First-principles data

Ti5VC6 (space group C2/m)
functional: LDA
net magnetization: 0.0 μB per atom

As2Te2Se (space group C2/m)
functional: r2SCAN+D4
net magnetization: 0.0 μB per atom